We ran r2SCAN ΔSCF on r2SCAN+rVV10 geometries on a surface Zr atom (bonded to 6 O, and to Br of the adsorbate; 1.5 Å below the adsorbate-free surface's top heavy atom; one of 2 alike) beside intact adsorbed HfBr4 on hydroxylated monoclinic ZrO2 (-111) facet with 4.5 μ-OH groups per nm² (adsorbed at an areal density of 0.75/nm²) (remark: its lab check passed, but had no case like this; a bond of the surface opens; less sure for a transition metal in a compound) and found that its ΔBE(Zr 3d5/2) vs. the substrate peak is 0.11 eV, its initial-state Zr 3d5/2 chemical shift referenced to the substrate signal is 0.12 eV and its final-state (screening) contribution to the Zr 3d5/2 binding energy shift from the substrate line is -0.01 eV.